Computed values

With BEEF-vdW, we obtain for CoPdB2 (P21/c) (+2% uniaxial strain along [010]) an electronic density of states near the Fermi level (within about 0.4 eV) of 0.485 states/eV per atom.

With WC, we obtain for Sr3CaO4 (Cmmm) a G_Hill of 65.99 GPa, a Young's modulus (Voigt–Reuss–Hill average) of 162.2 GPa, an isotropic Poisson ratio (VRH) of 0.229, a polycrystalline P-wave velocity of 6.306 km s⁻¹ and a transverse wave speed cT in a polycrystalline solid of 3.737 km s⁻¹.

Calculations on W4MoGe3 (I4/mcm) with HSE yield a ΔHf of 0.2 eV per atom.

Calculations on K2CdTiO4 (I-4) with vdW-DF3-opt2 yield a calculated direct band gap of 3.296 eV.

With MS0, we obtain for Zr3NbAl2C2 (P-3m1) (P-3m1 order with 17% unlike pairs) an electronic density of states near the Fermi level (within about 0.4 eV) of 0.348 states/eV per atom.

With r²SCAN, we obtain for Li5CoSeO2 (P4/mmm) a ΔHf of -1.5 eV per atom.

With MS1, we obtain for SrCuO2 (Cmcm) an electronic density of states near the Fermi level (within about 0.2 eV) of 0.166 states/eV per atom.

With PET-OMAD-S (machine-learned potential), we obtain for ordered Hf0.5Zr0.5Ag4 (C2/m) (+3.6% uniaxial strain along [100]) a volume of 18 Å³/atom.

With MACE-MPA-0 (machine-learned potential), we obtain for NbGaO2 (R-3m) (remark: without LO-TO splitting) a top zone-centre optical mode of 449 cm-1.

Calculations on Ba2Mg3Sb2O2 (I4/mmm) with PET-OMat-S (machine-learned potential) yield a C44 of 38.18 GPa, an isotropic Poisson ratio (VRH) of 0.224, a polycrystalline P-wave velocity of 4.390 km s⁻¹, a transverse wave speed cT in a polycrystalline solid of 2.618 km s⁻¹ and an elastic-constant Debye temperature TD of 301.9 K.

With GGA-PBEsol, we obtain for Pt5Ni2 (I4/mmm) (+0.5% uniaxial strain along [110]) an average transverse strain of -0.201 %.

With r2SCAN+D3(BJ), we obtain for C26H10F2N4S2 (P-1) (at 4 GPa) (remark: doubtful: the cell isn't fully relaxed) a hole effective mass (harmonic mean over directions) of 1.158 m_0.